[HISS] rhombohedral Sc₄RuCu₂Zn (R3̄m): average DOS within approximately ±0.4 eV of the Fermi level = 0.466 states/eV per atom
[PBEsol] cubic SrPd₄Ag (F4̄3m): average DOS within approximately ±0.4 eV of the Fermi level = 0.621 states/eV per atom, Hill shear modulus = 40.86 GPa, VRH Young's modulus = 110.1 GPa, elastic modulus C11 = 165.8 GPa, elastic modulus C12 = 96.99 GPa, elastic modulus C44 = 45.81 GPa
[optB88-vdW] Zr4IrPt7Ag4 (C2/m), close pair: average DOS within approximately ±0.4 eV of the Fermi level = 0.382 states/eV per atom
[r²SCAN+SOC] monoclinic Ru₃Rh₂CoAl₆ (C2/m), Pt on the Ru site (Pt_{Ru}) (site 1 of 2), 1/6 substitution: average DOS within approximately ±0.4 eV of the Fermi level = 0.234 states/eV per atom
[LDA] tetragonal YSi₃ (I4/mmm), vanadium on the Y site (site 2 of 2), 1/8 substitution: average DOS within approximately ±0.4 eV of the Fermi level = 0.443 states/eV per atom, spin polarisation near the Fermi level = 0.81 %, max. atomic spin moment m_s = 0.332 μB
[PBEsol] tetragonal BaCaMgAu₂ (I4̄m2), Cd on the Mg site (Cd_{Mg}), 1/5 substitution: average DOS within approximately ±0.4 eV of the Fermi level = 0.619 states/eV per atom
[HSE06] Ta2MoN3 (P-62m): average DOS within approximately ±0.4 eV of the Fermi level = 0.444 states/eV per atom
[LDA] rhombohedral Sr₃SbO₆ (R3̄), Hf on the Sr site (Hf_{Sr}) (site 1 of 2), 1/12 substitution: average DOS within approximately ±0.4 eV of the Fermi level = 0.571 states/eV per atom
[optPBE-vdW] modified-fluorite RuO₂, Ga on the Ru site (Ga_{Ru}), 1/8 substitution: average DOS within approximately ±0.4 eV of the Fermi level = 0.604 states/eV per atom
[PBEsol] rhombohedral RuCo₃Ge₃Si (R3), neutral antisite Ge on the Ru sublattice (Ge_{Ru}), cell size N_atoms = 32: average DOS within approximately ±0.4 eV of the Fermi level = 0.484 states/eV per atom, net spin magnetic moment per cell = 0.000 μB, max. atomic spin moment m_s = 0.000 μB
[HSE06] monoclinic Ta₅TiC₅Si (Cm): average DOS within approximately ±0.4 eV of the Fermi level = 0.256 states/eV per atom
[LDA] Fe3Co4 (R-3m), neutral Fe vacancy (next to 8 Co), 28-atom cell: average DOS within approximately ±0.4 eV of the Fermi level = 1.037 states/eV per atom, spin polarisation near the Fermi level = -52.36 %, net spin magnetic moment per cell = 54.61 μB, max. atomic spin moment m_s = 2.562 μB
[r2SCAN] hexagonal La₃IrPd₂Sn₃ (P6̄2m), neutral antisite Pd on the La sublattice (Pd_{La}), cell size N_atoms = 27: average DOS within approximately ±0.4 eV of the Fermi level = 0.496 states/eV per atom
[PBEsol] tetragonal SrRuSn₃ (I4mm), Al on the Sn site (Al_{Sn}) (6-fold site), 1/15 substitution (remark: doubtful: the cells may differ in a second way, such as a distortion that only some of them made, so their differences needn't come from the stated change): average DOS within approximately ±0.4 eV of the Fermi level = 0.595 states/eV per atom
[WC] D022 NbAl₃ (I4/mmm), Pd on the Nb site (Pd_{Nb}), 1/9 substitution: average DOS within approximately ±0.4 eV of the Fermi level = 0.202 states/eV per atom
[PBEsol] NiAs-type AlAs (P63/mmc), Si substituting for Al, 1 in 18: average DOS within approximately ±0.4 eV of the Fermi level = 0.224 states/eV per atom
[HSE06] cubic Pd₃In₇ (Im3̄m), Na on the In site (Na_{In}) (7-fold site), 1/28 substitution (remark: doubtful): average DOS within approximately ±0.4 eV of the Fermi level = 0.218 states/eV per atom
[HSE06] tetragonal BaGa₄Al₃ (P4/mmm): average DOS within approximately ±0.4 eV of the Fermi level = 0.251 states/eV per atom, Hill shear modulus = 37.47 GPa, VRH Young's modulus = 91.96 GPa, elastic modulus C11 = 92.68 GPa, elastic modulus C12 = 42.14 GPa, elastic modulus C13 = 26.98 GPa
[HSE06] orthorhombic Ge₅Si₂C (Cmm2), neutral Cu interstitial defect (Cuᵢ), cell size N_atoms = 32: average DOS within approximately ±0.4 eV of the Fermi level = 0.096 states/eV per atom
[rMS-RPBEl] trigonal BaSrPt (P3m1): average DOS within approximately ±0.4 eV of the Fermi level = 0.489 states/eV per atom
[N12] SrNi4O8 (R-3m): average DOS within approximately ±0.4 eV of the Fermi level = 0.649 states/eV per atom, spin polarisation near the Fermi level = 47.03 %, max. atomic spin moment m_s = 0.952 μB
[PBEsol+D3(BJ)-ATM] Sc2WBiO8 (Cmmm), S substituting for O (next to 2 Sc and 1 W), 1 in 16: average DOS within approximately ±0.4 eV of the Fermi level = 0.254 states/eV per atom
[HISS] tetragonal Sc₂Pd₈Te (P4/mmm): average DOS within approximately ±0.4 eV of the Fermi level = 0.213 states/eV per atom
[HSE06] trigonal BaLaPd₂As₂ (P3̄m1), neutral Pd vacancy (V_{Pd}), cell size N_atoms = 24: average DOS within approximately ±0.4 eV of the Fermi level = 0.265 states/eV per atom